Compound	Space group	System	measured	Method	Remark	Magnetic moment per atom [Bohr magnetons per atom]
B2 MnPd	Pm3̄m, cubic	biaxially strained by -2.4% in the (001) plane	-	r²SCAN	not the ground state	2.31
VS₂ (vanadium disulfide)	R3̄m, rhombohedral	same cell size and shape as NbS₂	-	r2SCAN+rVV10	-	0.33
MnIrCoPb	F-43m	at 12 GPa	-	v2-sregTM	-	1.26
1T-manganese diselenide	P3̄m1, trigonal	-	MnSe2 (P-3m1): saturation moment per atom = 1.3 μB (monolayer, film, approximate, MBE-grown on GaSe-seeded GaAs)	rVV10	-	0.96
CuMn₂InS₄	I4̄2m, tetragonal	-	-	r2SCAN+rVV10	-	0.00
ZrMn₂O₆	P3̄1m, trigonal	P = 5 GPa	-	GGA-PBEsol	not the ground state	0.67
cubic manganese hexafluorozirconate	-	-	-	PBE0	-	0.62
D019 Fe₃Ga	-	biaxially strained by -0.8% in the (101̄0) plane	-	MS-B86bl	-	1.72
TaVPt₆	Cmmm, orthorhombic	biaxially strained by +1.6% in the (001) plane	-	r2SCAN+D3(BJ)	-	0.16
CoMn₃Ni₄	P4/mmm, tetragonal	-	-	PBEsol+SOC	not the ground state	0.96
Co3AsTe4	I-42m	-	-	r²SCAN	doubtful: the run may have ended in a false, metastable or unconverged electronic or spin state	0.96
PdNO2Cl6	Cmmm	at 1.5 GPa	-	PBEsol+SOC	-	0.07